Computed values

BaCu$_3$S$_3$ [No. 148], neutral sulfur on the copper site, supercell size: 28 atoms, reference: pure elements; r²SCAN; E$_{form}$: 2.01 eV
PtCu5 [Cm], neutral Cu-on-Pt antisite, 36-atom cell, Cu-rich; HSE06 (remark: doubtful: it includes the strain energy of another functional's geometry); E$_{form}$: -0.14 eV
TaNi$_5$ [No. 216], neutral nickel on the tantalum site, 24-atom simulation cell, Ni-rich chemical potentials; HSE06 (remark: doubtful: it includes the strain energy of another functional's geometry); E$_{form}$: 0.33 eV
BaZrP$_2$ [No. 166], neutral lithium interstitial, supercell size: 28 atoms, reference: pure elements; HSE06 (remark: doubtful: it includes the strain energy of another functional's geometry); E$_{form}$: -0.29 eV
Ru2CoPtAl4 [Cmmm], neutral Ru-on-Pt antisite, 32-atom cell, from the pure elements; r²SCAN; E$_{form}$: 1.04 eV
Al4B3P3As4 [R3m], neutral P-on-As antisite (site 4 of 4), 56-atom cell, from the pure elements; PET-OMat-S+D3(BJ) (machine-learned potential); E$_{form}$: -0.75 eV
CaIn$_2$TiO$_6$ [No. 146], neutral calcium interstitial, supercell size: 40 atoms, reference: pure elements; r²SCAN (remark: doubtful); E$_{form}$: 0.87 eV
Sr$_6$Sn$_2$O [No. 14], neutral strontium on the tin site, supercell size: 36 atoms, reference: pure elements; BEEF-vdW (remark: doubtful: it includes the strain energy of another functional's geometry); E$_{form}$: 4.24 eV
MgLa$_2$Ni$_4$Ge$_3$ [No. 115], neutral germanium interstitial, supercell size: 30 atoms, reference: pure elements; PET-OMat-S (machine-learned potential) (remark: doubtful: a label or description may not fit the structure that was computed); E$_{form}$: 1.01 eV
MgMnCr$_4$Se$_8$ [No. 216], neutral magnesium interstitial, supercell size: 28 atoms, reference: pure elements; GGA-PBEsol; E$_{form}$: 0.11 eV
GaAl$_3$N$_2$As$_2$ [No. 156], neutral nitrogen monovacancy (next to 4 Al), supercell size: 32 atoms, reference: pure elements; r²SCAN; E$_{form}$: 3.45 eV
Ca2PdIn [P4/mmm], neutral Ca-on-Pd antisite, 32-atom cell, from the pure elements; GGA-PBEsol; E$_{form}$: 1.99 eV
In$_5$Ga$_3$P$_4$As$_4$ [No. 8], neutral gallium on the indium site (site 2 of 5), supercell size: 32 atoms, reference: pure elements; GGA-PBEsol; E$_{form}$: -0.24 eV
In$_3$GaAl$_2$As$_6$ [No. 8], neutral aluminum on the indium site (site 1 of 3), supercell size: 36 atoms, reference: pure elements; OFR2 (remark: doubtful: it includes the strain energy of another functional's geometry); E$_{form}$: -0.44 eV
In$_2$Al$_2$AsSb$_3$ [No. 1], neutral arsenic on the antimony site (next to 3 Al and 1 In), supercell size: 32 atoms, reference: pure elements; r2SCAN+D4 (remark: doubtful: it includes the strain energy of another functional's geometry); E$_{form}$: -0.44 eV
W2SeTe3 [P-3m1], neutral Te interstitial, 48-atom cell, from the pure elements; GGA-PBEsol (remark: doubtful: it includes the strain energy of another functional's geometry); E$_{form}$: 2.50 eV